Calculated properties

When Pb(In) (site 3 of 5) in monoclinic ordered InP₀.₄Sb₀.₆ (space group Cm) (1 in every 15 substituted) is calculated with LDA, the computed energy gap between occupied and unoccupied states is 0.000 eV.

We ran WC on the (100) orthorhombic LaCo₂AsN surface (space group Cmcm) (5.6 Å thick film) and found that its electronic DOS in a window of about ±0.2 eV centered on the Fermi energy is 0.991 states/eV per atom, its spin polarization around the Fermi energy is -4.60 % and its maximum atom-resolved spin moment is 0.414 Bohr magnetons.

As measured, PtCu3 (Pm-3m) has a = 3.682 Å (ordered Cu3Au type). When cubic PtCu₃ (space group Pm-3m) is calculated with r2SCAN, the cell parameter a is 3.687 Å.

When tetragonal MgPd₅Al₄ (space group P4/mmm) is calculated with PET-MAD-S 1.6 (machine-learned potential), the Hill-averaged shear modulus G_H is 48.67 GPa, the aggregate Young's modulus Y (VRH) is 129.5 GPa, the elastic modulus C11 is 159.8 GPa, the elastic modulus C12 is 112.9 GPa, the elastic modulus C13 is 113.2 GPa and the elastic modulus C33 is 150.1 GPa.

In the lab, CuGaTe2 (I-42d) shows a band gap of 1.24 eV (300 K, p-type). When Ru(Cu) in chalcopyrite CuGaTe₂ (1 in every 10 substituted) is calculated with HSEsol, the computed largest E_g near the Fermi energy is 1.205 eV, the computed energy gap between occupied and unoccupied states is 1.205 eV, the net magnetic moment of the simulation cell (spin only) is 3 Bohr magnetons and the maximum atom-resolved spin moment is 1.921 Bohr magnetons.

We ran PBEsol on V(Ge)× in tetragonal Pd₃Ni₃GeSi₅ (space group P4mm) (periodic cell with 48 atoms) and found that its electronic DOS in a window of about ±0.4 eV centered on the Fermi energy is 0.267 states/eV per atom.

When Na substituting for Mo in wolframite-type MgMoO4 (space group P2/c) (1 in 4) is calculated with r2SCAN, the net magnetic moment of the simulation cell (spin only) is 5 Bohr magnetons and the maximum atom-resolved spin moment is 0.840 Bohr magnetons.

We ran PBEsol on orthorhombic VCr₂C₂ (space group Cmc2₁) and found that its electronic DOS in a window of about ±0.4 eV centered on the Fermi energy is 0.719 states/eV per atom and its formation energy referenced to the Cmcm phases of Cr₃C₂ and V₃C₂ is -13.52 meV atom⁻¹.

When MgAl2GeO6 (space group C2/c) is calculated with LDA, the m_e* is 0.42 m₀.

We ran PET-MAD-S 1.6 (machine-learned potential) on triclinic ordered PdSi₂.₅Ge₀.₅P₂ (space group P1) and found that its atomic volume is 17.4 Å^3/atom.

When KCa2BiO5 (space group Immm) is calculated with r2SCAN, the atomic volume is 15.4 Å^3/atom.

We ran MS1 on a neutral Mn-on-Sb antisite (4-fold site) in YbMnSb2 (space group P4/nmm) (32-atom cell, from the pure elements) (remark: doubtful: it includes the strain energy of another functional's geometry) and found that its defect formation enthalpy ΔH_f is 2.11 eV.